Simulation summary

[DFT-LDA] (100)-oriented tetragonal Cd2Zn3Se5 surface [No. 119], t_film = 4.1 Å: electron affinity (EA) = 3.7 eV
[DFT (PBEsol)] FeCo11 [C2], C substituting for Co (site 4 of 4), 1 in 33 (remark: doubtful): total magnetic moment per cell = 55.66 Bohr magnetons
[HSE06 hybrid DFT] FeAsO4 [C2], Mn substituting for Fe, 1 in 4: calculated maximum bandgap in the neighbourhood of the Fermi energy = 3.795 eV, calculated highest occupied to lowest unoccupied eigenvalue gap = 3.795 eV, total magnetic moment per cell = 1 Bohr magnetons, largest local spin magnetic moment μ_spin = 4.168 Bohr magnetons
[HSE06 hybrid DFT] tetragonal HfIrSb [No. 111]: density of states within about 0.4 eV of the Fermi energy = 0.130 states/eV per atom
[DFT (PBEsol)] SrMgLaIn, (110) slab, roughly 14 Å in thickness, outermost In sites occupied by Cd: density of states within about 0.2 eV of the Fermi energy = 1.022 states/eV per atom
[HSE06 hybrid DFT] triclinic CaCrP2O7 [No. 2] (remark: not the ground state): calculated maximum bandgap in the neighbourhood of the Fermi energy = 4.183 eV, calculated highest occupied to lowest unoccupied eigenvalue gap = 4.183 eV, largest local spin magnetic moment μ_spin = 3.318 Bohr magnetons
[DFT (PBEsol)] orthorhombic La4Pt3Ni [No. 25], neutral nickel self-interstitial, 32 atoms per supercell, pure elements as reference: ΔE_f = 0.4 eV
[DFT-LDA] cubic V2WFe [No. 225], neutral tungsten vacancy, periodic cell with 32 atoms (remark: doubtful: the average over energy may be far from the value at the Fermi level itself, and can even change the other way): density of states within about 0.4 eV of the Fermi energy = 0.826 states/eV per atom
[PET-OMAD-S (machine-learned potential)] (11-20)-oriented rhombohedral CaNiO3 surface [No. 167], t_film = 8.0 Å: surface energy σ = 1.0 J m⁻²
[r2SCAN-L] MgPtCuIn [F-43m], (110) surface, 11.2 Å film (remark: doubtful: it includes the strain energy of another functional's geometry): surface energy σ = 0.9 J m⁻²
[PBEsol+DMFT] BaNbP2O8 [C2/m]: largest screened d-shell local moment in the paramagnetic phase = 0.936 Bohr magnetons, largest instantaneous d-electron local moment = 1.487 Bohr magnetons
[HSE06 hybrid DFT] trigonal Cd3HgSe3Te [No. 156], neutral cadmium vacancy (site 2 of 3), periodic cell with 32 atoms: calculated maximum bandgap in the neighbourhood of the Fermi energy = 0.945 eV, calculated highest occupied to lowest unoccupied eigenvalue gap = 0.000 eV
[HSE06 hybrid DFT] (010)-oriented monoclinic SrBiO2Cl surface [No. 11], t_film = 8.4 Å: mean NN distance = 2.313 angstrom, geometric slab thickness excluding atomic radii = 6.409 angstrom, shortest interatomic distance d_min = 2.025 angstrom
[r2SCAN meta-GGA] (101)-oriented tetragonal CaNi4Si2 surface [No. 140], t_film = 10.1 Å (remark: doubtful: the cells may differ in a second way, such as a distortion that only some of them made, so their differences needn't come from the stated change): mean NN distance = 2.348 angstrom, geometric slab thickness excluding atomic radii = 9.779 angstrom, shortest interatomic distance d_min = 2.230 angstrom
[DFT (PBEsol)] (110)-oriented cubic Cs2RbScF6 surface [No. 225], t_film = 13.2 Å: surface energy σ = 0.2 J m⁻²
[DFT (PBEsol)] hexagonal MgCu3Ga2 [No. 194], magnesium-site tin, substituted fraction x = 1/6: density of states within about 0.4 eV of the Fermi energy = 0.305 states/eV per atom